We ran DFT (r2SCAN) on the (010) surface of Ca2Si3 (space group Cmcm) and found that its surface energy is 0.54 J/m2.